DFT results

aqueous oxidation of the Si-B bond of SiH2(OH)-BH3⁻ (a cluster model of boron-doped silicon) by H2O2 with HF, 3 extra explicit H2O, preassociated etchant at 1 mol/L, concerted oxidation by r2SCAN-D4/SMD//B3LYP-D4 (remark: this method missed its lab check; another of the molecules may react from a side branch more easily; B3LYP-D4 and ωB97M-V disagree, so the saddle may be misplaced) → Gibbs energy of activation at 25 °C taken as the largest increase from the reactants or any preceding minimum 67.1 kJ mol⁻¹, log10(k_Eyring/s⁻¹) per bond at 25 °C with 1 mol/L pre-associated etchant 1.0
aqueous cleavage of the Si-Si bond of SiF-Si at a corner of a ten-atom cage cut from silicon and capped with H, as on a (111) face (a cluster model of silicon) by acid hydrolysis with H3O⁺, 3 additional explicit water molecules, 1 M etchant, direct pathway without an adduct, not the lowest path found by r2SCAN-D4/SMD//B3LYP-D4 (remark: this method missed its lab check; a structure keeps a stray imaginary mode; probably too high, as the hydronium must stay beside the bond) → Gibbs energy of activation at 25 °C taken as the largest increase from the reactants or any preceding minimum 163.9 kJ mol⁻¹
the aqueous cleavage of the Si-O bond of Si(OH)3-OAl(OH)2(H2O) (a cluster model of a silicate of Al) by water (helped by H3PO4), 3 further explicit waters, etchant at 1 mol/L, associative path by ωB97M-V/SMD//B3LYP-D4 (remark: this method missed its lab check; the metal has fewer neighbors than in many solids, so may react far more easily than its film; the metal may hold too few waters; forms with a further bridge, which can be much lower, were left out) → Gibbs energy of activation at 25 °C taken as the largest increase from the reactants or any preceding minimum 84.0 kJ mol⁻¹, log10 k (Eyring, per bond, k in s⁻¹, 25 °C, 1 M etchant) -1.9
aqueous Si–N hydrolysis (cluster: SiF3-NHBH2, model for: SiBN, reagent: H2O, assisting species: H3PO4), associative pathway, 3 additional explicit waters, etchant concentration 1 mol/L by ωB97M-V/SMD//B3LYP-D4 (remark: this method missed its lab check; ωB97M-V's Si-N barriers are far below those from measured etch rates) → Gibbs energy of activation at 25 °C taken as the largest increase from the reactants or any preceding minimum 68.4 kJ mol⁻¹, log10 k (Eyring, per bond, k in s⁻¹, 25 °C, 1 M etchant) 0.8, log10 k_Eyring (second order, per bond, k in L mol⁻¹ s⁻¹, dilute limit, 25 °C) 0.8
aqueous Si–Ge hydrolysis (cluster: Si(OH)3-GeH3, model for: SiGe, reagent: H2O, assisting species: H3PO4), associative pathway, 3 additional explicit waters, etchant concentration 1 mol/L by LC-ωPBE-D3(BJ)/SMD//B3LYP-D4 (remark: this method missed its lab check; ωB97M-V's barriers for Ge and SiGe are far above those from measured etch rates) → Gibbs energy of activation at 25 °C taken as the largest increase from the reactants or any preceding minimum 102.3 kJ mol⁻¹, log10 k (Eyring, per bond, k in s⁻¹, 25 °C, 1 M etchant) -5.1
aqueous GeH2(OH)-SeGeH3 + HBr reaction (Ge–Se cleavage, GeSe cluster model), reactants plus 3 explicit H2O, preformed etchant complex conc. 1 M, direct non-adduct route by ωB97M-V/SMD//B3LYP-D4 (remark: this method missed its lab check; the vibrations don't confirm a saddle) → Gibbs energy of activation at 25 °C taken as the largest increase from the reactants or any preceding minimum 67.2 kJ mol⁻¹, log10(k_Eyring/s⁻¹) per bond at 25 °C with 1 mol/L pre-associated etchant 1.0
aqueous-phase silicon–nitrogen bond hydrolysis assisted by NH3 in silicon nitride modeled as the Si(NH2)F2-N(SiH3)2 cluster, associative pathway, 3 additional explicit waters, etchant concentration 1 mol/L by r2SCAN-D4/SMD//B3LYP-D4 (remark: this method missed its lab check; ωB97M-V's Si-N barriers are far below those from measured etch rates) → Gibbs energy of activation at 25 °C taken as the largest increase from the reactants or any preceding minimum 32.5 kJ mol⁻¹, log10 k (Eyring, per bond, k in s⁻¹, 25 °C, 1 M etchant) 7.1
aqueous Ge(OH)-OGeOH + HCl reaction (Ge–O cleavage, GeO cluster model), 3 additional explicit water molecules, 1 M preassociated etchant, associative pathway by ωB97M-V/SMD//B3LYP-D4 (remark: this method missed its lab check) → Gibbs energy of activation at 25 °C taken as the largest increase from the reactants or any preceding minimum 22.3 kJ mol⁻¹, log10(k_Eyring/s⁻¹) per bond at 25 °C with 1 mol/L pre-associated etchant 8.9
the aqueous oxidation of the Si-Si bond of Si(SiH3)3-SiH3 (a cluster model of silicon) by H2O2 with F⁻, 3 further explicit waters, etchant at 1 mol/L, its parts already together, multistep oxidation by LC-ωPBE-D3(BJ)/SMD//B3LYP-D4 (remark: this method missed its lab check) → Gibbs energy of activation at 25 °C taken as the largest increase from the reactants or any preceding minimum 126.0 kJ mol⁻¹, log10(k_Eyring/s⁻¹) per bond at 25 °C with 1 mol/L pre-associated etchant -9.3
aqueous Si-N bond cleavage of SiF2-NH in the SiF2NH(SiH2NH)3 ring (silicon nitride cluster model) by HF with H3O⁺, reactants plus 3 explicit H2O, preformed etchant complex conc. 1 M, associative mechanism, alt. to lowest path found by r2SCAN-D4/SMD//B3LYP-D4 (remark: this method missed its lab check; ωB97M-V's Si-N barriers are far below those from measured etch rates) → Gibbs energy of activation at 25 °C taken as the largest increase from the reactants or any preceding minimum 51.0 kJ mol⁻¹
aqueous oxidation of the Si-C bond in Si(OH)F2-CH2SiH3, a cluster model of SiC or SiCO, by H2O2, stepwise oxidation mechanism, 3 additional explicit waters, etchant concentration 1 mol/L by ωB97M-V/C-PCM//B3LYP-D4 (remark: this method missed its lab check; probably too high, as this functional overestimates saddles with a long O-O bond) → Gibbs energy of activation at 25 °C taken as the largest increase from the reactants or any preceding minimum 134.2 kJ mol⁻¹, log10 k (Eyring, per bond, k in s⁻¹, 25 °C, 1 M etchant) -10.7
splitting of the Si–Si linkage of SiH3-SiH3 (a cluster representing silicon) by HF dissolved in water, microsolvated with 1 extra H2O, 1 mol·L⁻¹ etchant, adduct-free direct route by ωB97M-V/C-PCM//B3LYP-D4 (remark: this method missed its lab check; a structure keeps a stray imaginary mode) → Gibbs energy of activation at 25 °C taken as the largest increase from the reactants or any preceding minimum 173.1 kJ mol⁻¹, log10 k (Eyring, per bond, k in s⁻¹, 25 °C, 1 M etchant) -17.5